Within HSE06, F₆PbPt (space group R3̄) is found to have a calculated direct band gap of 4.45 eV.
tavorite-type basic ferric sulfate (space group C2/c) was studied in HSE06, where its calculated direct band gap equals 3.90 eV.
Cs₂F₆LiY (space group Fm3̄m) was studied in HSE06, where its calculated direct band gap equals 9.52 eV, its ρ equals 4.52 g/cm^3 and its formation energy ΔEcp relative to the most competing phases equals 46 meV atom⁻¹.
Within HSE06, Mg3SnTe4 (space group P-3m1) is found to have a calculated direct band gap of 1.43 eV.